Calculated properties

Calculations on a surface Ta atom (bonded to 5 N, and to Cl of the adsorbate; 0.7 Å below the adsorbate-free surface's top heavy atom) beside reacted MoOCl4 (split into Cl4Mo (on N and Ta) and O (on Ta)) on bare cubic TaN(100), distorted (coverage 0.65 per nm²) with r2SCAN on r2SCAN+rVV10 geometries (remark: the thin slab distorts; the surface is metastable, as it has a lower form; other products may be lower) yield a Ta Bader charge (ground state) of 1.94 e and a net Bader charge of the core-ionized tantalum atom, core-hole charge included of 1.44 e.